{"formula": "GaN (10-10) (clean surface, in-plane strain −3.0%)", "case": "neutral O atom on N's site, 1.24 nm² slab cell", "xc": "r2SCAN+rVV10", "remark": "includes a rearrangement of the surface; the reference has a trapped carrier, so it depends on that one's depth", "average O–host bond length for O in the second atomic layer [Å]": 1.99}